{"formula": "a free-standing (111) film of 2 cation layers cut from polar orthorhombic (Pca21) ZrO2", "case": "polar axis c, bare", "xc": "r2SCAN on r2SCAN+rVV10 geometries", "remark": "not checked against measurements; includes the effect of the field from its faces' net charge", "surface excess energy per unit area relative to the parent crystal, averaged over both sides [J/m²]": 1.230, "E_rel (reference: bulk monoclinic P21/c) [meV per cation]": 928.3}
{"formula": "vacuum-separated Hf₀.₅Zr₀.₅O₂ (101) slab containing 8 cation planes and constructed from the non-centrosymmetric orthorhombic structure (space group Pca2_1)", "case": "polar axis c, Hf and Zr in alternate planes, with 1 × (O replaced by NH) on each face per 37 Å² cell", "xc": "r2SCAN+rVV10", "remark": "not checked against measurements; includes the effect of the field from its faces' net charge", "excess energy normalised to surface area, averaged over both sides, taking the crystal and free NH₃ and H₂O at 0 K as zero [J/m²]": 2.632, "ΔE vs. bulk m-phase (P21/c) and free NH₃ and H₂O at 0 K [meV per cation]": 794.5, "ΔE per O → NH substitution vs. the bare slab (NH₃ in, H₂O out, negative if favorable) [eV]": 0.977}
{"formula": "unsupported (111) nanosheet of 5 cation layers taken from the cubic P4̄3m polymorph of HfO₂", "case": "with 2 × (O replaced by NH) on each face per 44 Å² cell", "xc": "LDA on r2SCAN+rVV10 geometries", "remark": "not checked against measurements; the film left that phase as it relaxed, and what it became depends on the search", "excess energy normalised to surface area, averaged over both sides, taking the crystal and free NH₃ and H₂O at 0 K as zero [J/m²]": 2.048, "ΔE vs. bulk m-phase (P21/c) and free NH₃ and H₂O at 0 K [meV per cation]": 695.2}